{"compound": "AuScSr", "space_group": "P4/nmm, No. 129", "method": "DFT (r2SCAN)", "unscreened Drude plasma frequency ħω_p [eV]": 2.61, "minimum unscreened plasma energy over polarizations [eV]": 1.68, "energy of the lowest plasmon mode [eV]": 10.91, "plasmonic FOM (−Re ε/Im ε) at 633 nm": 0.10, "solar energy absorption of an opaque layer [%]": 50, "T_vis of a 10 nm film [%]": 39}
{"compound": "B32 ZnLi", "method": "DFT (r2SCAN)", "unscreened Drude plasma frequency ħω_p [eV]": 8.07, "energy of the lowest plasmon mode [eV]": 3.10, "width of the transparent window on the high-energy side of the plasmon [eV]": 0.00, "plasmonic FOM (−Re ε/Im ε) at 633 nm": 5.5, "solar energy absorption of an opaque layer [%]": 14, "T_vis of a 10 nm film [%]": 57}
{"compound": "Ir₂GeSi", "space_group": "Pmn2₁, No. 31", "method": "DFT (r2SCAN)", "intraband plasma frequency [eV]": 4.72, "square root of the mean-square Fermi velocity [×10⁵ m/s]": 5.10, "λ × ρ0 [×10⁻¹⁶ Ω m²]": 12.4, "ωp,min [eV]": 2.89, "max. plasma freq. [eV]": 6.45, "best-axis ρλ [×10⁻¹⁶ Ω m²]": 7.51}
{"compound": "BiSbS₃", "space_group": "Pnma, No. 62", "method": "r2SCAN+rVV10 shifted to the HSE06 gap", "real part of the refractive index for E ∥ a at 589 nm": 4.14, "RI at 589 nm (along b)": 4.17, "refractive index at 589 nm for light polarized along c": 3.74}
{"compound": "Pt₃PdB₂", "space_group": "Pm, No. 6", "method": "DFT (r2SCAN)", "stiffness coefficient c11 [GPa]": 264, "stiffness coefficient c12 [GPa]": 190, "stiffness coefficient c13 [GPa]": 217, "stiffness coefficient c22 [GPa]": 315, "stiffness coefficient c23 [GPa]": 167, "stiffness coefficient c33 [GPa]": 278}
{"compound": "Bi₄PdRhBa₂", "space_group": "Amm2, No. 38", "method": "r2SCAN+rVV10", "number of electrons in occupied 5p states per Ba atom": 6.0, "centre of gravity of the occupied Ba 5p states with respect to the Fermi energy [eV]": -13.98, "number of electrons in occupied 4d states per Rh atom": 8.6, "centre of gravity of the occupied Rh 4d states with respect to the Fermi energy [eV]": -2.22, "number of electrons in occupied 4d states per Pd atom": 9.4, "centre of gravity of the occupied Pd 4d states with respect to the Fermi energy [eV]": -3.10}
{"compound": "C2H9GaN2", "space_group": "Cc", "method": "r2SCAN+rVV10", "stiffness coefficient c44 [GPa]": 3.6, "stiffness coefficient c55 [GPa]": 2.8, "stiffness coefficient c66 [GPa]": 7.8, "stiffness coefficient c15 [GPa]": 0.1, "stiffness coefficient c25 [GPa]": 0.4, "stiffness coefficient c35 [GPa]": 0.0}
{"compound": "La₃Sr₃Si₄", "space_group": "Amm2, No. 38", "method": "DFT (r2SCAN)", "smallest silicon–silicon separation d_min [Å]": 2.41, "closest La–Si contact distance [Å]": 3.22, "closest Sr–Si contact distance [Å]": 3.23}
{"compound": "PaBeCsS₄", "space_group": "P2₁/m, No. 11", "method": "r2SCAN+rVV10", "ΔEf [eV/atom]": -1.63}
{"compound": "TaCa₃As₃O", "space_group": "Pnma, No. 62", "method": "hybrid DFT (HSE06)", "calculated minimum direct band gap [eV]": 1.95, "calculated Eg^SOC [eV]": 1.89, "calculated direct band gap with SOC [eV]": 1.92}
{"compound": "LiScP2O7", "space_group": "P21", "method": "DFT (r2SCAN)", "K [GPa]": 50.2}
{"compound": "Ir₂USi₂", "space_group": "P4/nmm, No. 129", "method": "DFT (r2SCAN)", "magnetic moment per atom [μ_B/atom]": 0.00}